orthorhombic Mg₃Hg₂Be₅F₂₀ (Fddd, #70)
functional: DFT (r2SCAN)
calculated density: 4.60 g/cc
energy relative to competing phases: 55 meV atom⁻¹
E_coh per atom: 4.59 eV/atom

orthorhombic VNiPt (Ama2, #40)
functional: DFT (r2SCAN)
net magnetization: 0.00 μ_B/atom

monoclinic ScZr₃C₃Br₂ (P2₁/m, #11)
functional: DFT (r2SCAN)
atomic volume: 17.1 A^3/atom

tetragonal IrHgIn₂ (P4₂/mnm, #136), neutral Hg vacancy defect (Vac_Hg)
functional: r2SCAN+rVV10
change in total supercell magnetisation on introducing a vacancy: 0.00 μB

Cd3(BO3)2 (Pnnm)
functional: DFT (r2SCAN)
calculated density: 5.82 g/cc
energy relative to competing phases: -11 meV atom⁻¹
E_coh per atom: 4.89 eV/atom

Hf2Pt2AlSb (P-4m2)
functional: DFT (r2SCAN)
shear modulus μ: 73 GPa
E-modulus: 189 GPa

monoclinic NiW₂O₇ (P2/c, #13)
functional: r2SCAN+U+rVV10
E_form: -1.98 eV/atom

monoclinic Cu₅TaO₆(110) surface (C2/m, #12)
functional: r2SCAN+U+rVV10
surface energy γ: 1.02 J/m²

orthorhombic Cu₃Pt₃Ru₄Ir₂O₂₄ (Cmmm, #65)
functional: DFT (r2SCAN)
remark: the magnetic order is undecided
net magnetization: 0.13 μ_B/atom

rhombohedral CsPd₂S₃ (R3̄m, #166)
functional: r2SCAN+rVV10
net magnetization: 0.00 μ_B/atom

orthorhombic Os₂Ga₅Si(111) surface (Pnnm, #58)
functional: RPBE
remark: on (111), next to Os
DFT-RPBE energy of side-by-side H₂ dissociation products: -0.81 eV

tetragonal Zr₄Si₅Se₃ (P4mm, #99)
functional: DFT (PBEsol)
calculated density: 5.79 g/cc
energy relative to competing phases: 96 meV atom⁻¹
DOS at the Fermi level: 0.30 per eV per atom

tetragonal Ni₃CuZn₄ (P4/mmm, #123)
functional: DFT (r2SCAN)
bulk modulus B0: 161 GPa

monoclinic CsAg₂PaTe₂S₂ (C2/m, #12)
functional: r2SCANh
net magnetization: 0.00 μ_B/atom

rhombohedral LaYbYHfSe₆ (R3, #146)
functional: DFT (r2SCAN)
net magnetization: 0.00 μ_B/atom

cubic PbMg₈Hf₇F₄₈(100) surface (Fm3̄m, #225)
functional: DFT (r2SCAN)
remark: may be polar
surface energy γ: 0.62 J/m²